Simulation summary

trigonal Ba3Sc2WO9 (P-3m1) was studied in DD-r2SCANH with spin-orbit coupling, where its calculated band gap equals 4.54 eV.
Within r2SCAN meta-GGA, tetragonal magnesium germanium arsenide (MgGeAs2) (I-42d) is found to have a lattice thermal conductivity in its best direction at 300 K by the Boltzmann equation in r2SCAN of 17.08 W/(m K) and a rise in the lattice thermal conductivity in r2SCAN at 300 K with one isotope of each element of 2.3 %.
Within r2SCAN meta-GGA, hexagonal Ti2Pd3Pt3 (P63/mmc) is found to have a shear modulus of 103 GPa and a Young's modulus of 270 GPa.
Sr3VO6 (Cmc21) was studied in r2SCAN meta-GGA, where its largest longitudinal piezoelectric strain coefficient equals 3.5 pC/N, its largest longitudinal piezoelectric stress coefficient equals 0.36 C/m², its largest transverse coefficient e31,f of a clamped film equals 0.22 C/m², its hydrostatic piezoelectric coefficient equals 4.55 pC/N, its least principal strain coefficient in a field along the polar axis equals -0.4 pC/N and its largest piezoelectric shear coefficient equals 4.6 pC/N.
tetragonal MnFe2Co (I4/mmm) was studied in r2SCAN meta-GGA, where its magnetic moment equals 0.69 μB/atom.
Within HSE06 hybrid DFT, trigonal Mg2VO3 (P-3m1) is found to have a calculated least direct gap of 3.48 eV.
Within rev-vdW-DF2, tetragonal SrO3 (P-421m) is found to have a formation energy of -1.51 eV/atom.
Within r2SCAN+U, monoclinic Pr2CuFeO6 (P21/c) is found to have a formation energy of -2.54 eV/atom.
monoclinic Mn3Sn(PO4)4 (Pm) was studied in r2SCAN+U, where its shear modulus equals 41 GPa and its Young's modulus equals 94 GPa.
Within r2SCAN meta-GGA, cubic gadolinium zirconate (Gd2Zr2O7) (Fd-3m) is found to have a magnetic moment of 0.00 μB/atom.
trigonal La4Sn2I3 (P-3m1) was studied in r2SCAN+rVV10, where its bulk modulus equals 28 GPa.
Within Boltzmann equation in r2SCAN+rVV10, monoclinic CdSb2S4 (C2/m) is found to have a share of the lattice thermal conductivity that is tunnelling between modes at 300 K by the Boltzmann equation in r2SCAN of 10.86 % and a mean width of the phonons, as a share of their frequency, at 300 K by the Boltzmann equation in r2SCAN of 4.94 %.
Within DD-RSH-CAM with spin-orbit coupling, tetragonal Zn4BeS5 (I-4) is found to have a calculated band gap of 4.52 eV.
Within r2SCAN meta-GGA, cubic Zr3WN6 (Ia-3) is found to have a volume of 12.5 Å³/atom.
tetragonal Ba2MnCd2As2O2 (I4/mmm) was studied in r2SCAN meta-GGA, where its formation energy equals -1.51 eV/atom.
monoclinic Tm2GaGe (P21/m) was studied in r2SCAN meta-GGA, where its resistivity at 300 K equals 34.0 μΩ cm.
Within r2SCAN+rVV10, orthorhombic Nb2CuSi2 (Immm) is found to have a bulk modulus of 202 GPa.
monoclinic Ti5Ru (C2/m) was studied in r2SCAN meta-GGA, where its ratio of the second-greatest to the greatest of the three principal plasma energies equals 0.85, its share of sunlight that a flat surface absorbs equals 42 %, its transmittance of daylight through a film 10 nm thick equals 16 %, its plasmonic quality −ε1/ε2 at 633 nm equals 0.00, its reflectance at 633 nm equals 55 % and its contrast of the reflectance between polarisations at 633 nm equals 3 points.
Within strained cells' stresses (r2SCAN+rVV10), rhombohedral lead metastannate (PbSnO3) (R-3) is found to have a longitudinal modulus, as AMSET was given it of 86 GPa.
monoclinic YHf3N4 (C2/m) was studied in r2SCAN meta-GGA, where its volume equals 12.2 Å³/atom.
The (101) surface of Fe7PtN2 (P4/mmm) was studied in r2SCAN meta-GGA, where its surface energy equals 2.01 J/m2.
orthorhombic BaAg3Al5 (Cmcm) was studied in r2SCAN meta-GGA, where its resistivity at 300 K equals 33.8 μΩ cm.
the (101) orthorhombic Sm2Ir2Cu surface (Immm) was studied in r2SCAN meta-GGA, where its work function equals 2.86 eV.
hexagonal La3MnFeS7 (P63) was studied in r2SCAN meta-GGA (remark: without scattering by spins), where its lattice thermal conductivity along a at 300 K by the Boltzmann equation in r2SCAN equals 1.48 W/(m K), its lattice thermal conductivity along b at 300 K by the Boltzmann equation in r2SCAN equals 1.48 W/(m K), its lattice thermal conductivity along c at 300 K by the Boltzmann equation in r2SCAN equals 2.00 W/(m K), its mean lattice thermal conductivity with one isotope of each element at 300 K by the Boltzmann equation in r2SCAN equals 1.66 W/(m K) and its lattice thermal conductivity in its best direction at 300 K by the Boltzmann equation in r2SCAN equals 2.00 W/(m K).